{"compound": "InGa2Zn", "space_group": "R-3m", "system": "on the lattice of InGa2Al", "method": "DFT (PBEsol)", "density of electronic states g(E) within roughly 0.2 eV on either side of the Fermi level [states/eV per atom]": 0.401, "⟨v_F⟩ [10⁵ m/s]": 12.92, "ħω_p (directional average) [eV]": 10.79, "ab-plane unscreened plasma frequency [eV]": 10.80, "ħω_p,c [eV]": 10.79, "(ρλ)_avg over directions [10⁻¹⁶ Ω m²]": 6.402}
{"compound": "HfAuCu4", "space_group": "F-43m", "system": "at 8 GPa", "method": "optB86b-vdW", "density of electronic states g(E) within roughly 0.2 eV on either side of the Fermi level [states/eV per atom]": 0.511}